Computed values

Calculations on Cd$_{4}$Mg$_{3}$S$_{2}$Se$_{5}$ in R3m, #160 with PET-OMat-S (machine-learned potential) yield a bulk elastic modulus of 64 GPa. Calculations on InSbS$_{3}$Se in P1, #1 with r²SCAN yield a bulk elastic modulus of 14 GPa. Calculations on Cs4Se2TeS3 in Cc (P1 order with 62% unlike pairs) with PET-MAD-S 1.6 (machine-learned potential) yield a bulk elastic modulus of 12 GPa. Calculations on tetragonal Li₂RaPbSe₄ in I-42m, No. 121 with PET-MAD-S 1.6 (machine-learned potential) yield a bulk elastic modulus of 28 GPa. With PET-OMat-S (machine-learned potential), we obtain for Hf$_{2}$MnFeIr$_{2}$Al$_{2}$ in P-4m2, #115 a bulk elastic modulus of 189 GPa. With MACE-MPA-0 (machine-learned potential), we obtain for CdPtF$_{6}$ in P-31c, #163 a bulk elastic modulus of 33 GPa. Calculations on Mg$_{2}$GeSiO$_{6}$ in Cc, #9 with PBEsol yield a bulk elastic modulus of 115 GPa. Calculations on K$_{2}$CdGe in Cmcm, #63 with PBEsol yield a bulk elastic modulus of 17 GPa. With r²SCAN, we obtain for CePdSi in P6$_{3}$/mmc, #194 a bulk elastic modulus of 106 GPa. Calculations on TiBi$_{2}$Sb in Cmc2$_{1}$, #36 with r²SCAN yield a bulk elastic modulus of 66 GPa. With MACE-MPA-0 (machine-learned potential), we obtain for Li$_{2}$BaSnSTeSe$_{2}$ in Cm, #8 a bulk elastic modulus of 27 GPa. With r2SCAN+D3(BJ), we obtain for VS$_{2}$ in Pa-3, #205 a bulk elastic modulus of 98 GPa. With MACE-MPA-0 (machine-learned potential), we obtain for Ni$_{6}$Ag$_{2}$SnPb$_{11}$ in Pm, #6 a bulk elastic modulus of 58 GPa. Calculations on Mn2Ir in C2/m with PET-OMat-S (machine-learned potential) yield a bulk elastic modulus of 260 GPa. Calculations on Sc$_{4}$PSe$_{3}$ in I4/mmm, #139 with r²SCAN yield a bulk elastic modulus of 89 GPa. Calculations on ScTi$_{2}$N$_{3}$ in P-3m1, #164 with PET-OMAD-S (machine-learned potential) yield a bulk elastic modulus of 238 GPa.